Calculated properties

Formula, Theory, Remark, Formation energy relative to CH4(g) and H2(g) [eV]
MeCp adsorbed on Rh(111), r²SCAN+rVV10//rev-vdW-DF2, the same calculation in rev-vdW-DF2 missed its lab check; the slab's lower magnetic state isn't used, 4.52